Calculated properties

- (001)-oriented monoclinic HfO₂ after surface hydroxylation (7.6 × 10¹⁴ OH/cm² in bridging sites), surface O atom (bonded to 2 Hf, and to Hf of the adsorbate; 0.5 Å below the adsorbate-free surface's top heavy atom; one of 3 alike) beside the adsorbed product of the step O-H* + O-HfCl3* → (O)2HfCl2* + HCl (earlier: HfCl4 binds at O-H and loses Cl as HCl), surface coverage 0.95 nm⁻²: r2SCAN ΔSCF on r2SCAN+rVV10 geometries (remark: its lab check passed, but had no case like this; the product may have lower forms) O 1s BE (vs. E_vac of the adsorbate-free surface, one-point calibration to experiment) 535.56 eV, O 1s core-level shift with respect to the substrate line 0.26 eV, O 1s XPS shift due to initial-state effects, measured from the substrate's own peak 0.14 eV, screening component of the substrate-referenced oxygen 1s binding-energy shift 0.12 eV